DFT results

Crystal; System; Functional; Remark; Core-level B 1s binding energy (from the vacuum level of the adsorbate-free surface, calibrated to one measured line) [eV]
hydroxylated wurtzite ZnO(0001) surface with 5.6 OH per nm² in bridge sites; "B atom (in B2H6; bonded to 4 H) of reacted B2H6 (rearranged), coverage 0.92 per nm²"; PBEsol ΔSCF on r2SCAN+rVV10 geometries; "its lab check passed, but had no case like this; the slab has an unscreened polarization field; the slab's own field lowers the top's lines by roughly 0.2 eV against the substrate's; other products may be lower"; 192.15
a-HfO2 with F coverage of 6.7 nm⁻²; B atom (bonded to 3 F, and to O of the surface) of intact adsorbed BF3, coverage 0.84 per nm²; HSE06 ΔSCF on r2SCAN+rVV10 geometries; "its lab check passed, but had no case like this; one small patch, and a learned potential made the glass; the surface is metastable, as it has a lower form"; 199.75